Calculated properties

compound & symmetry & system & functional & result & experiment \\
\hline
ordered Ga$_{0.5}$Al$_{0.5}$As & #8 & selenium incorporated on the arsenic sublattice (SeAs) (site 1 of 4), -0.8% biaxial strain in the (100) plane ({0001} of the parent hexagonal lattice), 25% Se doping & PBEsol & b 3.983 Å; lattice parameter c 6.884 Å; ⟨d$_{NN}$⟩ (dopant site, 4-fold coordination) 2.533 Å; change in average atomic volume 2.336 % & - \\
(010)-oriented α-titanium monoxide surface & - & t$_{film}$ = 4.1 Å & MACE-MPA-0 (machine-learned potential) & surface energy σ 0.93 J m⁻² & - \\
ullmannite-type PdSbS & P213 & Pb substituting for Sb, 1 in 8 & r2SCAN & lattice parameter along the a axis 6.247 Å; ⟨d$_{NN}$⟩ (dopant site, 4-fold coordination) 2.718 Å; change in average atomic volume 0.251 % & - \\
gamma-TiCu & P4/nmm & - & PBE & lattice parameter along the a axis 3.128 Å; lattice parameter c 5.921 Å; volumetric mass density 6.388 g/cc; average nearest-neighbor distance 2.609 Å; shortest interatomic contact 2.573 Å & a = 3.12, c = 5.9 Å (γ, B11); TiCu (amorphous): density 6.25 g/cm³ \\
indium (In) & - & (10$\bar{1}$1) surface slab, about 12 Å thick, with tin in place of the outermost indium & PBE & E$_{vac}$ − E$_{F}$ 4.13 eV & - \\
LuLaTe$_{6}$ & #38 & - & PBE+D3(BJ) & formation energy per atom -0.97 eV/atom & - \\
WMoC & #18 & - & PET-OMat-S (machine-learned potential) & Hill shear modulus 147.0 GPa; aggregate Young's modulus Y (VRH) 380.3 GPa & - \\
(010)-oriented TiNbCN surface & #12 & t$_{film}$ = 6.1 Å & PET-MAD-S 1.6 (machine-learned potential) & surface energy σ 3.12 J m⁻² & - \\